Computed values

According to DFT-r2SCAN, ZrNi on GaN(0001) has an interface energy of -0.15 J m⁻². At the DFT-r2SCAN level, α-FeSi2 on GaN(0001) shows an interface energy of 1.12 J m⁻². At the DFT-r2SCAN level, a V3Ge contact on Ge(001) shows an interface energy of 1.04 J m⁻². At the DFT-r2SCAN level, Zr5Si3 on Si(110), with segregated Mg shows an interface energy of 0.75 J m⁻². According to DFT-r2SCAN, GdB2 on AlGaAs2(001) has an interface energy of 0.00 J m⁻². According to DFT-r2SCAN, a Nb3Ga2 contact on SiGe(110) has an interface energy of 0.98 J m⁻². At the DFT-r2SCAN level, an Au2Ga contact on BeTe(110) shows an interface energy of 0.46 J m⁻². At the DFT-r2SCAN level, an Al contact on AlSb(001) shows an interface energy of 1.03 J m⁻². At the DFT-r2SCAN level, a V contact on Si(111) shows an interface energy of -0.30 J m⁻². At the DFT-r2SCAN level, a Zr5Ge3 contact on CdSe(0001) shows an interface energy of -0.83 J m⁻². According to DFT-r2SCAN, ScRu on c-BN(110) has an interface energy of 2.78 J m⁻². According to DFT-r2SCAN, an Ir2Si contact on Si(001), with C segregation has an interface energy of 0.29 J m⁻². At the DFT-r2SCAN level, a TaMoN contact on BAs(001) shows an interface energy of 0.09 J m⁻². According to DFT-r2SCAN, a PdSn3 contact on InAlAs2(001) has an interface energy of 0.58 J m⁻². According to DFT-r2SCAN, an AuCu contact on β-Ga2O3(001) has an interface energy of 1.79 J m⁻². According to DFT-r2SCAN, a Tb contact on CdTe(110) has an interface energy of -2.03 J m⁻². At the DFT-r2SCAN level, Ta on O-terminated diamond(111) shows an interface energy of -5.91 J m⁻². At the DFT-r2SCAN level, IrO2 on InGaAs2(110) shows an interface energy of -1.50 J m⁻². At the DFT-r2SCAN level, YSi on Si(111) shows an interface energy of 0.84 J m⁻². At the DFT-r2SCAN level, a Ta5Sb4 contact on Si(111) shows an interface energy of 0.86 J m⁻². At the DFT-r2SCAN level, a VSi2 contact on Si(001), with In segregation shows an interface energy of 1.74 J m⁻². According to DFT-r2SCAN, Ti5Ge3 on 4H-SiC(0001) has an interface energy of 1.98 J m⁻². At the DFT-r2SCAN level, Ru on GaN(10-10) shows an interface energy of 2.95 J m⁻². At the DFT-r2SCAN level, an YIr contact on SiGe(001) shows an interface energy of 0.44 J m⁻². At the DFT-r2SCAN level, an YCu2 contact on GaN(10-10) shows an interface energy of 0.11 J m⁻². According to DFT-r2SCAN, Hf on H-terminated diamond(001) has an interface energy of 2.17 J m⁻². According to DFT-r2SCAN, a Ti3AlC2 contact on CdSe(0001) has an interface energy of -1.27 J m⁻². At the DFT-r2SCAN level, Y5Si3 on Ge(001) shows an interface energy of -0.56 J m⁻². At the DFT-r2SCAN level, a BeAu contact on Si(110) shows an interface energy of 0.94 J m⁻². At the DFT-r2SCAN level, a TiH2 contact on β-Ga2O3(100) shows an interface energy of -1.48 J m⁻². At the DFT-r2SCAN level, a ScAg contact on InGaAs2(110) shows an interface energy of -1.08 J m⁻². According to DFT-r2SCAN, ScPd3 on InAlP2(001) has an interface energy of 0.03 J m⁻².